DFT results

ωB97M-V//ωB97X-D3(BJ) run on gas-phase dissociative electron attachment e⁻ + AlMe(OH) → AlMe + OH⁻ (remark: not checked against measurements) finished: thermochemical threshold at 0 K = 2.12 eV
r²SCAN-D4//ωB97X-D3(BJ) run on dissociative electron attachment to gas-phase SrH2 yielding SrH⁻ + H (remark: not checked against measurements) finished: thermochemical threshold at 0 K = 1.60 eV
CCSD(T)//ωB97X-D3(BJ) run on electron-induced heterolytic cleavage of gas-phase AuI into the Au cation and the I anion (remark: not checked against measurements; includes a large, rough spin-orbit shift) finished: thermochemical threshold at 0 K = 8.53 eV
r²SCAN-D4//ωB97X-D3(BJ) run on gas-phase ion-pair production with cation rearrangement (e⁻ + SnCl3(OCH2CF3) → SnCl3⁻ + OCH2CF3⁺ + e⁻) (remark: not checked against measurements) finished: thermochemical threshold at 0 K = 6.87 eV